- V4Au2CN (space group P-3m1): DFT (r2SCAN) resistivity times mean free path along worst axis 21.1 ×10⁻¹⁶ Ω m²
- Ba2 Pd1 Pt1 (space group P2₁/m, #11): DFT (r2SCAN) elastic constant (C44) 18.6 GPa, elastic constant (C55) 15.4 GPa, elastic constant (C66) 20.9 GPa, elastic constant (C15) 2.1 GPa, elastic constant (C25) -1.2 GPa, elastic constant (C35) 0.4 GPa
- BaVAs2O8 (space group P21/c): r2SCAN+U net magnetic moment 0.00 μB per atom
- Ni1 Sn2 Zr6 (space group P6̄2m, #189): DFT (r2SCAN) wavelength (dip in reflectance) 390 nm, reflectance (dip in reflectance) 43 %
- Cd3 Th1 (space group P6₃/mmc, #194): DFT (r2SCAN) unscreened plasma energy of free electrons 3.62 eV, least unscreened plasma energy over polarisations 3.50 eV, lowest plasmon 10.48 eV, plasmonic quality −ε1/ε2 at 633 nm 0.43, sunlight absorbed by an opaque piece 37 %, daylight through a 10 nm film 28 %
- AuInSe2 (space group P-1): r2SCAN+rVV10 shifted to the HSE06 gap refractive index at 589 nm (at 42° from c) 3.10, refractive index at 589 nm (at 20° from a) 3.30, refractive index at 589 nm (at 32° from b) 3.47
- Li1 O8 Ta4 (space group Cm, #8): DFT (r2SCAN) density 9.18 g/cm³
- La1 O6 Rh2 (space group P3̄1m, #162): DFT (r2SCAN) bulk over shear modulus 3.19, longitudinal sound speed 5.87 km/s, transverse sound speed 2.76 km/s, mean sound speed 3.11 km/s, Debye temperature 390 K, minimum lattice thermal conductivity 1.1 W/(m K)
- Nb1 Ni1 Sb1 (space group Pnma, #62): DFT (r2SCAN) plasma frequency 1.60 eV, rms Fermi velocity 4.07 ×10⁵ m/s, resistivity times mean free path 80.9 ×10⁻¹⁶ Ω m², lowest plasma frequency 1.49 eV, highest plasma frequency 1.66 eV, resistivity times mean free path along best axis 76.9 ×10⁻¹⁶ Ω m²
- Al3 Ir2 Pd1 Zr3 (space group P6̄2m, #189): DFT (r2SCAN) interband ε2 (0.5 eV) 46, interband ε2 (0.75 eV) 21, interband ε2 (1 eV) 24, interband ε2 (1.25 eV) 29, interband ε2 (1.5 eV) 29, interband ε2 (2 eV) 26
- Al1 Ga6 Zn5 (space group C2/m, #12): DFT (r2SCAN) permittivity at 633 nm (ε1) -17, permittivity at 633 nm (ε2) 27
- Ag1 Au4 Zn3 (space group P4/mmm, #123): DFT (r2SCAN) formation energy -0.18 eV per atom
- TiVCAs (space group P-3m1): DFT (r2SCAN) resistivity times mean free path along worst axis 25.1 ×10⁻¹⁶ Ω m²
- C6H22CuN4O8 (space group P-1): r2SCAN+rVV10 shifted to the HSE06 gap refractive index at long wavelengths 1.57, electronic permittivity 2.47, refractive index at 589 nm 1.58, birefringence at long wavelengths 0.104, birefringence at 589 nm 0.109, Abbe number 70
- Zr4SnC2Sb (space group P-6m2): DFT (r2SCAN) elastic constant (C11) 198 GPa, elastic constant (C12) 108 GPa, elastic constant (C13) 100 GPa, elastic constant (C33) 241 GPa, elastic constant (C44) 98.7 GPa
- lanthanum copper oxysulfide (space group P4/nmm, #129): DFT (r2SCAN) shear modulus 43.1 GPa, Young's modulus 112 GPa, Poisson ratio 0.29, density 6.15 g/cm³, hydrostatic bulk modulus 89.1 GPa, universal anisotropy index 0.31 [expt.: density 6.14 g/cm³ (measured density)]
- Co1 Pd1 Sn1 Ti1 (space group I4̄m2, #119): DFT (r2SCAN) mean interband ε2 from 800 to 2500 nm 29
- Ir2 Sr1 Zn2 (space group I4/mmm, #139): DFT (r2SCAN) calculated band gap 0.00 eV
- LiNbFeSn (space group F-43m): DFT (r2SCAN) electron density of states mass 1.0 m_e, effective density of conduction states at 300 K 2.5e+19 per cm³, distance to the next conduction band 0.32 eV, hole mass 0.94 m_e, hole density of states mass 3.8 m_e, effective density of valence states at 300 K 1.9e+20 per cm³
- Ba2AuBi3 (space group Pmm2): r2SCAN+rVV10 elastic constant (C44) 3.4 GPa, elastic constant (C55) 9.3 GPa, elastic constant (C66) 18.2 GPa
- C₁₂H₁₈Cl₄N₄Zn (space group P1̄, #2): r2SCAN+rVV10 shifted to the HSE06 gap refractive index at long wavelengths 1.72, electronic permittivity 2.97, refractive index at 589 nm 1.77, birefringence at long wavelengths 0.166, birefringence at 589 nm 0.186, Abbe number 23
- F6 K1 Pu1 Rb2 (space group P2₁/c, #14): DFT (r2SCAN) net magnetic moment 0.50 μB per atom
- Br4 Mg1 V1 (space group P2/m, #10): r2SCAN+U+rVV10 electron mass within layers 3.9 m_e, electron density of states mass 11 m_e, effective density of conduction states at 300 K 9.8e+20 per cm³, distance to the next conduction band of its spin 0.01 eV, hole mass 9.6 m_e, hole mass within layers 7.6 m_e
- Bi1 Cl6 Mg1 Na1 (space group P3̄1c, #163): r2SCAN+rVV10 mean Bader basin volume (Na) 9.5 Å³, mean Bader basin volume (Bi) 20.3 Å³, mean Bader basin volume (Mg) 5.5 Å³, mean Bader basin volume (Cl) 32.4 Å³